DFT results

amorphous InGaZnO4, O atom (bonded to 3 In and 1 Ga at 1.96 to 2.28 Å), defect-free, quenched sample 4 by HSE06 on r²SCAN geometries (remark: such values missed their lab check; a learned potential made the glass; the sign means little, as η is near 1) -> ¹⁷O NMR quadrupolar coupling parameter C_Q -1.80 MHz
gaseous Al(O2CH)3, name: tris(formato)aluminium by r²SCAN-D4//ωB97X-D3(BJ) (remark: not checked against measurements; the ion is at best metastable) -> adiabatic electron affinity (rearranged anion) -0.01 eV, vertical photodetachment energy of the anion in its rearranged form 2.54 eV
hydroxylated monoclinic ZrO₂(1̄11) with 4.5 bridging OH nm⁻², inhibitor layer of acetic acid (bound by AcOH + OH* → C2H3O2* + H2O), lateral cell area: 1.33 nm² by r²SCAN+rVV10 (remark: this method missed its lab check on layers' densities and losses) -> stepwise reaction energy per added molecule for a coverage increase from 0 to 0.8 molecules/nm² -1.11 eV, stepwise reaction energy per added molecule for a coverage increase from 0.8 to 1.5 molecules/nm² -1.14 eV, stepwise reaction energy per added molecule for a coverage increase from 1.5 to 2.3 molecules/nm² -1.16 eV, stepwise reaction energy per added molecule for a coverage increase from 2.3 to 3 molecules/nm² -0.53 eV, stepwise reaction energy per added molecule for a coverage increase from 3 to 3.8 molecules/nm² -0.75 eV, stepwise reaction energy per added molecule for a coverage increase from 3.8 to 4.5 molecules/nm² -0.29 eV
tetragonal (P42/nmc) ZrO₂ with Ge on 12.5% of the cation sites, the dopants occupying adjacent cation planes in turn, normal to the b axis of the polar phase, fully relaxed Zr₂₈Ge₄O₆₄ supercell by r²SCAN+rVV10 -> ⟨Z*⟩ of Ge 3.95 e, ⟨Z*⟩ of Zr 5.41 e, ⟨Z*⟩ of O -2.62 e
monolayer MoS2, after replacing 1.4 S per nm² by Cl, 1.40 nm² cell by r²SCAN+rVV10 -> initial mean Bader charge of surface Mo later bonded to 1 added Cl 1.33 e, ⟨q_Bader⟩ after modification, surface Mo coordinated by 1 added Cl 1.30 e, mean d(Mo–S) of intact back bonds, pre-modification, surface Mo receiving 1 added Cl 2.403 angstrom, mean bond distance from surface Mo carrying 1 added Cl to its back-bonded S neighbors, intact bonds, after modification 2.402 angstrom
the reaction SiH2I* → SiHI* + H* on Si-terminated tetragonal MoSi2(112) by optB88-vdW//rev-vdW-DF2 (remark: not checked against measurements) -> reaction energy with each species adsorbed separately -0.30 eV
gaseous MoCl2(PMe3)⁺, quartet, cation of: dichloro(trimethylphosphine)molybdenum by ωB97X-D3(BJ) -> Mo Hirshfeld charge 0.65 e, Hirshfeld charge q(Cl) per atom -0.12 e, Hirshfeld charge on the trimethylphosphine ligand 0.59 e, unpaired spin population on molybdenum from Hirshfeld analysis 2.61, Hirshfeld spin population per Cl atom 0.15, Hirshfeld spin population on the PMe3 ligand 0.10
wz-AlN:Be,Si with 12.5% Be and 12.5% Si as percentages of all cation sites, zero stress, single Al₃₆Be₆Si₆N₄₈ SQS, lowest-energy unconstrained switching path found, 48 f.u. reversed by DFT (r2SCAN) (remark: not checked against measurements) -> energy barrier to polarisation reversal, ΔE_b 72.2 meV per formula unit